With rev-vdW-DF2, we obtain for CH3CHC(O)CHCHCHCH on the (111) surface of rhodium a shortest C–Rh bond length between adsorbate and surface of 2.01 Å, a shortest O–Rh bond length between adsorbate and surface of 2.08 Å, a length of the longest C-C bond within the adsorbed species of 1.50 Å and a r(C–O) within the adsorbate of 1.32 Å.